The (110) surface of Ba2PN3 (Cmcm) (10.9 Å film) was studied in DFT-PBEsol, where its EA equals 1.54 eV.